Computed values

| formula | system | method | remark | impurity segregation energy with respect to a substitutional lattice site in bulk CoSi2 (negative if bound) [eV] |
|---|---|---|---|---|
| CoSi2 (fluorite, C1), Σ11 (113)[1-10] symmetric tilt GB, Ag on Co site | most compressed Co substitutional site, solute coverage 1/0.94 nm⁻² | r2SCAN | not checked against measurements | 0.89 |